DFT (r2SCAN) run on low-density amorphous structure of InGaZnO4 at 4.75 grams per cubic centimetre, Zn atom (bonded to 4 O at 1.90 to 2.10 Å), defect-free, quenched sample 2 (remark: such values missed their lab check; a learned potential made the glass) finished: ⁶⁷Zn quadrupolar coupling constant C_Q = 34.1 MHz, EFG tensor asymmetry = 0.89